Computed values

With r²SCAN, we obtain for Na3 Ni1 O2 [P4_2/mnm] (FM state) a net magnetic moment of 0.17 μB per atom.
With LDA, we obtain for Mn2 S6 Ti1 [P-3m1] a net magnetic moment of 0.62 μB per atom.
Calculations on CrAsSe [Pca21] (spins up-up-down-down) with HSE06 yield a net magnetic moment of 0.00 μB per atom.
Calculations on Co2Pt2NiAl5 [Amm2] (+1.2% uniaxial strain along [010]) with HSE06 yield a net magnetic moment of 0.24 μB per atom.
Calculations on Ag5 Ti1 [Cmmm] (lattice parameters set to MnAg5 values) with LDA yield a net magnetic moment of 0.17 μB per atom.
Calculations on D019 Fe3Ga (ferromagnetic alignment) with mTASK yield a net magnetic moment of 1.95 μB per atom.
With GGA-PBEsol, we obtain for Pd3PtNi6 [Cm] (Cm order with 36% unlike pairs) a net magnetic moment of 0.54 μB per atom.
With r²SCAN, we obtain for F6 Hf1 Mn1 [R-3] a net magnetic moment of 0.62 μB per atom.
With r²SCAN, we obtain for Al2 Fe5 V1 [R-3m] (remark: doubtful: the cell isn't fully relaxed) a net magnetic moment of 1.17 μB per atom.
Calculations on Cr1 Fe1 Ir2 [Pmmm] (+2% (001) biaxial strain) with TM (remark: doubtful) yield a net magnetic moment of 0.48 μB per atom.
Calculations on titanium tritelluride [P4/mmm] ((110)-plane biaxial strain: +2%, cell clamped out of plane) with vdW-DF2 yield a net magnetic moment of 0.48 μB per atom.
Calculations on BaCo6As2 [P4/mmm] (+1.6% biaxial strain in the (001) plane) with r²SCAN yield a net magnetic moment of 1.11 μB per atom.
Calculations on CsUTiTe5 [Pmma] with HSE06 yield a net magnetic moment of 0.25 μB per atom.
Calculations on Co4 Ni3 Pd2 Pt1 [P4mm] (pressurized to 5 GPa) with v2-sregTM yield a net magnetic moment of 1.00 μB per atom.
Calculations on Cr4 In1 Ni1 Se8 [F-43m] with LDA (remark: doubtful) yield a net magnetic moment of 0.78 μB per atom.
With GGA-PBEsol, we obtain for Ni5 Rh4 Ru1 [P3m1] a net magnetic moment of 0.39 μB per atom.
Calculations on Mn5FePt2Ni8 [P-1] (-2% biaxial strain in the (001) plane) with r²SCAN yield a net magnetic moment of 1.78 μB per atom.
With HSE06, we obtain for Cu1 N2 O8 Sr2 [C2/m] a net magnetic moment of 0.08 μB per atom.
Calculations on PbMnO2 [R-3m] with PBE+U yield a net magnetic moment of 0.00 μB per atom.
Calculations on Cr1 Fe3 Se4 [P-43m] with r2SCAN+SOC (remark: doubtful) yield a net magnetic moment of 1.00 μB per atom.
Calculations on Cd1 Mg2 Mn1 Se1 Te3 [Pm] (lattice parameters set to Mg2CdHgSeTe3 values) with r²SCAN yield a net magnetic moment of 0.62 μB per atom.
Calculations on Pt7Co4 [P-1] with TM yield a net magnetic moment of 0.92 μB per atom.
Calculations on Ni7 Pb1 [P-6m2] with GGA-PBEsol yield a net magnetic moment of 0.30 μB per atom.
With HSE06, we obtain for Ge1 Mn1 Ni1 [P6_3/mmc] a net magnetic moment of 1.35 μB per atom.